{"compound": "rock-salt RbF", "space_group": "Fm-3m", "system": "(210) surface, ending in half a plane of RbF over RbF, from the bulk band edges", "method": "r2SCAN", "ionization energy [eV]": 6.20}